Computed values

When a surface Ir atom (bonded to 9 Ir, and to S of the adsorbate; 1.2 Å below the adsorbate-free surface's top heavy atom) beside intact adsorbed COS on Ir(111) surface with a 1/4 ML (2×2) oxygen overlayer in fcc hollow sites (adsorbate coverage of 0.98 per nm²) is calculated with PBEsol ΔSCF on r2SCAN+rVV10 geometries (remark: its lab check passed, but had no case like this; at best metastable, as a reacted form is lower), the core-level Ir 4f7/2 binding energy (from the Fermi level, calibrated to one measured line) is 60.49 eV and the core-level Ir 4f7/2 binding-energy shift (relative to the substrate's own line) is -0.32 eV.